According to DFT-HSE06, oxygen vacancy in amorphous In–Ga–Zn–O (In:Ga:Zn = 10:1:1) (3 sites averaged, 3 In and 1 Zn around the O site) (remark: a learned potential made the glass; not checked against measurements) has a lowest single-hop barrier (charge +2, the vacancy moves) of 0.74 eV.